Simulation summary

triclinic In4Sn3O12 (P1) / r²SCAN / hull distance 39 meV atom⁻¹ / E_coh per atom 4.63 eV per atom / mass density 7.24 g cm⁻³ / formation energy with SOC -1.815 eV per atom [measured: In4Sn3O12 (rhombohedral, fluorite-related, R-3): density = 7.3 g/cm³ (theoretical (X-ray) density)]
orthorhombic SnGeO4 (100) (Cmmm), terminated by O over SnGeO2, from the bulk band edges / r²SCAN / ionization energy 8.65 eV